First-principles data

[r2SCAN] triclinic RhSnF6 [P-1, #2]: second-order elastic constant C11 = 58.6 GPa, second-order elastic constant C12 = 4.0 GPa, second-order elastic constant C13 = 28.9 GPa, second-order elastic constant C22 = 44.0 GPa, second-order elastic constant C23 = 25.7 GPa, second-order elastic constant C33 = 68.6 GPa
[r2SCAN] orthorhombic PrAsS [Pnma, #62]: second-order elastic constant C44 = 80.8 GPa, second-order elastic constant C55 = 39.8 GPa, second-order elastic constant C66 = 40.3 GPa
[r²SCAN+rVV10] monoclinic Bi2Sb3 [Cm, #8]: second-order elastic constant C44 = 25.2 GPa, second-order elastic constant C55 = 24.9 GPa, second-order elastic constant C66 = 33.0 GPa, second-order elastic constant C15 = 16.4 GPa, second-order elastic constant C25 = -15.7 GPa, second-order elastic constant C35 = 0.2 GPa
[r2SCAN] orthorhombic Sc3Zn2Sn [Cmmm, #65]: second-order elastic constant C44 = 64.4 GPa, second-order elastic constant C55 = 69.8 GPa, second-order elastic constant C66 = 12.2 GPa